DFT results

1. amorphous-phase InGaZnO4, 14 O atoms (those within 4 Å of the defect) at an O vacancy (charge 0; the missing O was bonded to 2 In, 1 Ga and 1 Zn; nearest metals In at 1.9 Å, Zn at 2.0 Å, Ga at 2.0 Å, In at 2.1 Å and Zn at 3.3 Å): r²SCAN (remark: not checked against measurements; a learned potential made the glass) mean initial-state O 1s binding-energy shift (relative to the same atoms without the defect) -0.05 eV